DFT results

## orthorhombic PVO<sub>4</sub> in Cmcm, opposite spins on successive (001) layers
LDA+U results
remark: doubtful: it includes the strain energy of another functional's geometry
energy relative to the ferromagnetically initialized configuration: -15.67 meV per V atom

## PbVO3 in P4mm, spins alternating (110) planes
PBE results
remark: doubtful: it includes the strain energy of another functional's geometry
energy relative to the ferromagnetically initialized configuration: -23.52 meV per V atom

## VHfS<sub>4</sub> in P-6m2, treated as non-magnetic
LDA results
remark: doubtful: it includes the strain energy of another functional's geometry
energy relative to the ferromagnetically initialized configuration: -6.82 meV per V atom

## VWO<sub>4</sub> in P2<sub>1</sub>/c, treated as non-magnetic
r2SCAN results
remark: doubtful: it includes the strain energy of another functional's geometry
energy relative to the ferromagnetically initialized configuration: 598.4 meV per V atom